crystal	system	functional	remark	result
formation of [Ru(H2PO4)3(H2O)3] from [Ru(H2PO4)2(H2O)4]⁺ and H2PO4⁻ in aqueous solution with loss of H2O	ligand, in any protonation state: phosphate	PBE0-D3(BJ)/SMD//B3LYP-D4 with no outer waters	the same calculation in ωB97M-V/SMD missed its lab check; the method's mean absolute error on like measurements is 10.0 log units	log10 of the stability constant at 25 °C 8.1
the aqueous equilibrium [Ge(H2O)4]²⁺ + C2O4²⁻ ⇌ [Ge(C2O4)(H2O)] + 3 H2O	ligand, in any protonation state: oxalate	PBE0-D3(BJ)/SMD//B3LYP-D4 with 12 explicit outer waters	the same calculation in ωB97M-V/SMD missed its lab check; the method's mean absolute error on like measurements is 3.3 log units	log10 of the stability constant at 25 °C 12.2
ligand exchange [Ba(H2O)9]²⁺ + HPO4²⁻ ⇄ [Ba(HPO4)(H2O)7]⁰ + 2 H2O in aqueous medium	ligand, in any protonation state: phosphate	PBE0-D3(BJ)/SMD//B3LYP-D4 with no outer waters	the same calculation in ωB97M-V/SMD missed its lab check; the method's mean absolute error on like measurements is 10.0 log units	log10 of the stability constant at 25 °C 9.7
stepwise complex formation equilibrium [SnCl2(H2O)] + Cl⁻ ⇌ [SnCl3]⁻ + H2O in aqueous medium	-	PBE0-D3(BJ)/SMD//B3LYP-D4 with 12 explicit outer waters	the same calculation in ωB97M-V/SMD missed its lab check; the method's mean absolute error on like measurements is 3.3 log units	log10 of the stability constant at 25 °C -1.4
formation of [Pt(CH2N5)2(H2O)2] from [Pt(CH3N5)(OH)(H2O)2]⁺ and CH2N5⁻ in aqueous solution with loss of H2O	ligand, in any protonation state: 5-aminotetrazolate	ωB97M-V/SMD//B3LYP-D4 with no outer waters	this method missed its lab check; the method's mean absolute error on like measurements is 9.3 log units	log10 of the stability constant at 25 °C 12.9; standard Gibbs free energy change for the reaction at 25 °C -73.7 kJ mol⁻¹
the aqueous equilibrium [Co(H2O)6]²⁺ + C7H3NO4²⁻ ⇌ [Co(C7H3NO4)(H2O)3] + 3 H2O	ligand, in any protonation state: dipicolinate	ωB97M-V/SMD//B3LYP-D4 with 12 explicit outer waters	this method missed its lab check; the method's mean absolute error on like measurements is 2.5 log units; a structure keeps a stray imaginary mode	log10 of the stability constant at 25 °C 9.7; standard Gibbs free energy change for the reaction at 25 °C -55.6 kJ mol⁻¹
ligand-exchange equilibrium [Co(C2H8N2)2(H2O)2]²⁺ + C2H8N2 ⇌ [Co(C2H8N2)3]²⁺ + 2 H2O in water	ligand, in any protonation state: ethylenediamine	r²SCAN-D4/SMD//B3LYP-D4 with no outer waters	the same calculation in ωB97M-V/SMD missed its lab check; the method's mean absolute error on like measurements is 10.1 log units	log10 of the stability constant at 25 °C 8.3
ligand exchange [VO(H2O)5]²⁺ + C3H2O4²⁻ ⇄ [VO(C3H2O4)(H2O)3]⁰ + 2 H2O in aqueous medium	ligand, in any protonation state: malonate	r²SCAN-D4/SMD//B3LYP-D4 with 12 explicit outer waters	the same calculation in ωB97M-V/SMD missed its lab check; the method's mean absolute error on like measurements is 2.9 log units; a structure keeps a stray imaginary mode	log10 of the stability constant at 25 °C 11.5
the aqueous equilibrium [Cr(H2O)6]³⁺ + Br⁻ ⇌ [CrBr(H2O)5]²⁺ + H2O	-	ωB97M-V/SMD//B3LYP-D4 with 12 explicit outer waters	this method missed its lab check; the method's mean absolute error on like measurements is 2.5 log units	log10 of the stability constant at 25 °C -2.9; standard Gibbs free energy change for the reaction at 25 °C 16.7 kJ mol⁻¹
aqueous equilibrium [Y(SO4)(H2O)7]⁺ + SO4²⁻ ⇌ [Y(SO4)2(H2O)7]⁻	ligand, in any protonation state: sulfate	r²SCAN-D4/SMD//B3LYP-D4 with no outer waters	the same calculation in ωB97M-V/SMD missed its lab check; the method's mean absolute error on like measurements is 10.1 log units	log10 of the stability constant at 25 °C 6.9
reaction [InBr(H2O)5]²⁺(aq) + Br⁻(aq) ⇌ [InBr2(H2O)4]⁺(aq) + H2O	-	ωB97M-V/C-PCM//B3LYP-D4 with no outer waters	the same calculation in ωB97M-V/SMD missed its lab check	log10 of the stability constant at 25 °C 12.3
ligand exchange [Ba(H2O)9]²⁺ + C4H4O6²⁻ ⇄ [Ba(C4H4O6)(H2O)6]⁰ + 3 H2O in aqueous medium	ligand, in any protonation state: L-tartrate	ωB97M-V/SMD//B3LYP-D4 with 12 explicit outer waters	this method missed its lab check; the method's mean absolute error on like measurements is 2.5 log units	log10 of the stability constant at 25 °C 3.8; standard Gibbs free energy change for the reaction at 25 °C -21.5 kJ mol⁻¹